Computed values

1. hydroxylated monoclinic HfO2(-111), with 2.3 terminal OH and 2.3 bridging OH per nm², surface O atom (bonded to H and Hf, and to Mo of the adsorbate; donating an H bond to O; 0.1 Å above the adsorbate-free surface's top heavy atom) beside intact adsorbed MoF6, coverage 0.76 per nm²: HSE06 ΔSCF on r2SCAN+rVV10 geometries (remark: its lab check passed, but had no case like this; partly dissociated, with a bond stretched by over 18%) core-level O 1s binding energy (from the vacuum level of the adsorbate-free surface, calibrated to one measured line) 537.19 eV, core-level O 1s binding-energy shift (relative to the substrate's own line) 2.00 eV
2. surface-hydroxylated (0001) α-Al2O3 (areal density of bridging OH = 15.3 nm⁻²), surface O atom (bonded to H and 2 Al, and to Al of the adsorbate; donating 2 H bonds to O; 0.1 Å above the adsorbate-free surface's top heavy atom) beside intact adsorbed AlMe2Cl, coverage 0.73 per nm²: HSE06 ΔSCF on r2SCAN+rVV10 geometries (remark: its lab check passed, but had no case like this) core-level O 1s binding energy (from the vacuum level of the adsorbate-free surface, calibrated to one measured line) 536.39 eV, core-level O 1s binding-energy shift (relative to the substrate's own line) 2.23 eV
3. Ru(0001), with a quarter layer of O in hcp hollows (2×2), O atom (bonded to H and C, and to Ru of the surface; donating an H bond to O) of intact adsorbed MeOH, coverage 0.99 per nm²: r2SCAN ΔSCF on r2SCAN+rVV10 geometries core-level O 1s binding energy (from the Fermi level, calibrated to one measured line) 533.25 eV
4. α-cristobalite SiO2 (101) with silanol number α_OH = 4.9 nm⁻² (single silanols), surface O atom (bonded to Si, and to Si of the adsorbate; 0.3 Å below the adsorbate-free surface's top heavy atom) beside the adsorbed product of the step O-Si(nPr)(OMe)2* + H2O → O-Si(OH)(OMe)2* + C3H8 (earlier: Si(nPr)(OMe)3 binds at O-H and loses OMe as MeOH), coverage 0.61 per nm²: HSE06 ΔSCF on r2SCAN+rVV10 geometries (remark: its lab check passed, but had no case like this; the product may have lower forms) core-level O 1s binding energy (from the vacuum level of the adsorbate-free surface, calibrated to one measured line) 537.96 eV, core-level O 1s binding-energy shift (relative to the substrate's own line) 0.01 eV
5. Si(100)-(2×1) with two F atoms per dimer, one at each end, O atom (in C5H13AlO; bonded to C and Al, and to Si of the surface) of reacted AlMe2(OiPr) (turned into C5H13AlFO (with F from the slab, on Si)), coverage 0.85 per nm²: r2SCAN ΔSCF on r2SCAN+rVV10 geometries (remark: its lab check passed, but had no case like this; other products may be lower) core-level O 1s binding energy (from the vacuum level of the adsorbate-free surface, calibrated to one measured line) 538.66 eV
6. a-InGaZnO4 functionalized with OH at 6.9 groups/nm², surface O atom (bonded to H and Ga, and to Si of the adsorbate; donating an H bond to O; 0.4 Å above the adsorbate-free surface's top heavy atom) beside intact adsorbed SiH2Cl2, coverage 0.86 per nm²: r2SCAN ΔSCF on r2SCAN+rVV10 geometries (remark: its lab check passed, but had no case like this; one small patch, and a learned potential made the glass; the surface is metastable, as it has a lower form; at best metastable, as a reacted form is lower) core-level O 1s binding energy (from the vacuum level of the adsorbate-free surface, calibrated to one measured line) 537.56 eV, core-level O 1s binding-energy shift (relative to the substrate's own line) 3.02 eV, initial-state part of the O 1s shift (relative to the substrate's own line) 1.72 eV, final-state (screening) part of the O 1s shift (relative to the substrate's own line) 1.30 eV
7. bare (0001)-oriented β-Si3N4 surface, O atom (bonded to C, and to Si of the surface) of intact adsorbed acetic acid, coverage 0.67 per nm²: PBEsol ΔSCF on r2SCAN+rVV10 geometries (remark: its lab check passed, but had no case like this; the surface is metastable, as it has a lower form; at best metastable, as a reacted form is lower) core-level O 1s binding energy (from the vacuum level of the adsorbate-free surface, calibrated to one measured line) 537.45 eV
8. 4H-SiC(0001) with each outermost Si capped by one OH, surface O atom (bonded to H and Si, and to Hf of the adsorbate; level with the adsorbate-free surface's top heavy atom; one of 2 alike) beside the adsorbed product of the step O-H* + HfCl4 → O-HfCl3* + HCl, coverage 1.02 per nm²: HSE06 ΔSCF on r2SCAN+rVV10 geometries (remark: its lab check passed, but had no case like this; an idealized termination; the product may have lower forms) core-level O 1s binding energy (from the vacuum level of the adsorbate-free surface, calibrated to one measured line) 537.60 eV
9. bare C54-TiSi2(001), O atom (bonded to H and C, and to Ti of the surface) of intact adsorbed acetic acid, coverage 0.64 per nm²: RPBE ΔSCF on r2SCAN+rVV10 geometries (remark: its lab check passed, but had no case like this; the thin slab distorts; the surface is metastable, as it has a lower form) core-level O 1s binding energy (from the Fermi level, calibrated to one measured line) 533.79 eV
10. adsorbate-free (100) surface of Si0.5Ge0.5 with p(2×2)-ordered tilted dimers, O atom (in ClMoO2; bonded to Mo, and to Si of the surface) of reacted MoO2Cl2 (split into ClMoO2 (on Ge and Si) and Cl (on Si)), coverage 0.82 per nm²: r2SCAN ΔSCF on r2SCAN+rVV10 geometries (remark: its lab check passed, but had no case like this; one random arrangement of the alloy; other products may be lower; less sure, as electrons probably drifted into a level that the hole pulls down) core-level O 1s binding energy (from the vacuum level of the adsorbate-free surface, calibrated to one measured line) 535.98 eV
11. bare (-111) surface of monoclinic ZrO2, surface O atom (bonded to 3 Zr, and to Zr of the adsorbate; 0.5 Å below the adsorbate-free surface's top heavy atom; one of 2 alike) beside reacted Zr(NMe2)4 (split into C6H18N3Zr (on O and Zr) and C2H6N (on Zr)), coverage 0.75 per nm²: HSE06 ΔSCF on r2SCAN+rVV10 geometries (remark: its lab check passed, but had no case like this; other products may be lower) core-level O 1s binding energy (from the vacuum level of the adsorbate-free surface, calibrated to one measured line) 535.11 eV, core-level O 1s binding-energy shift (relative to the substrate's own line) -0.06 eV
12. bare CoSi2(111), ending in a Si-Co-Si trilayer, O atom (in C5O5W; bonded to C; one of 5 alike) of reacted W(CO)6 (split into C5O5W (on Co and Si) and CO (on Co)), coverage 0.91 per nm²: RPBE ΔSCF on r2SCAN+rVV10 geometries (remark: its lab check passed, but had no case like this; other products may be lower; a charge-transfer final state, so the main line may lie higher) core-level O 1s binding energy (from the Fermi level, calibrated to one measured line) 532.38 eV
13. amorphous SiO2 between TiN(001) electrodes with 1.7 more O per nm², O atom (bonded to 2 Si at 1.71 Å and 1 Ti at 2.19 Å; 2.1 Å into the amorphous SiO2 from the electrode's outer plane) in a stack: LAK ΔSCF on r2SCAN geometries (remark: atoms' shifts narrowly missed their lab check; one small model of the interface; the oxide's binding energies are probably too high) core-level O 1s binding energy (from the Fermi level, calibrated to one measured line) 532.87 eV
14. bare RuAl(110), O atom (bonded to C, and to Ru of the surface; one of 3 alike) of intact adsorbed tricarbonyl(1,3-cyclohexadiene)ruthenium, coverage 1.00 per nm²: r2SCAN ΔSCF on r2SCAN+rVV10 geometries (remark: its lab check passed, but had no case like this) core-level O 1s binding energy (from the Fermi level, calibrated to one measured line) 530.91 eV
15. bare TiN(100), O atom (bonded to C, and to Ti of the surface; one of 2 alike) of intact adsorbed CO2, coverage 0.86 per nm²: r2SCAN ΔSCF on r2SCAN+rVV10 geometries (remark: its lab check passed, but had no case like this) core-level O 1s binding energy (from the Fermi level, calibrated to one measured line) 531.47 eV
16. HfO2-on-SiO2 dielectric stack on the (001) surface of silicon, mean line of the regular O atoms inside the amorphous SiO2 on the channel's lower face in a stack: r2SCAN ΔSCF on HSE06 geometries (remark: one small model of the interface; includes this model's interface dipole) core-level O 1s binding energy (from the valence band maximum of Si, calibrated to one measured line) 532.33 eV
17. bare RuO2(110) surface, surface O atom (bonded to 3 Ru; 3.2 Å below the surface's top heavy atom; one of 6 alike): PBEsol ΔSCF on r2SCAN+rVV10 geometries core-level O 1s binding energy (from the Fermi level, calibrated to one measured line) 530.62 eV, core-level O 1s binding-energy shift (relative to the substrate's own line) 0.78 eV
18. bare MgO(100), surface O atom (bonded to 4 Mg, and to Si of the adsorbate; 0.5 Å above the adsorbate-free surface's top heavy atom) beside reacted SiMe3Cl (split into C3H9Si (on O) and Cl (on Mg)), coverage 0.71 per nm²: r2SCAN ΔSCF on r2SCAN+rVV10 geometries (remark: its lab check passed, but had no case like this; other products may be lower) core-level O 1s binding energy (from the vacuum level of the adsorbate-free surface, calibrated to one measured line) 535.87 eV, core-level O 1s binding-energy shift (relative to the substrate's own line) 2.00 eV, initial-state part of the O 1s shift (relative to the substrate's own line) 2.06 eV, final-state (screening) part of the O 1s shift (relative to the substrate's own line) -0.06 eV
19. hydroxylated anatase TiO2(001), with 4.7 terminal OH per nm², surface O atom (bonded to Ti, and to Hf of the adsorbate; accepting an H bond from O; 0.2 Å above the adsorbate-free surface's top heavy atom) beside reacted HfCp(NMe2)3 (turned into C11H24HfN3 (with H from the slab, on O)), coverage 0.78 per nm²: PBEsol ΔSCF on r2SCAN+rVV10 geometries (remark: its lab check passed, but had no case like this; the real surface's full reconstruction is left out; other products may be lower) core-level O 1s binding energy (from the vacuum level of the adsorbate-free surface, calibrated to one measured line) 535.32 eV, core-level O 1s binding-energy shift (relative to the substrate's own line) -0.37 eV
20. Ir(111), with a quarter layer of O in fcc hollows (2×2), O atom (bonded to H and C, and to Ir of the surface; donating an H bond to O) of intact adsorbed iPrOH, coverage 0.98 per nm²: RPBE ΔSCF on r2SCAN+rVV10 geometries core-level O 1s binding energy (from the Fermi level, calibrated to one measured line) 532.73 eV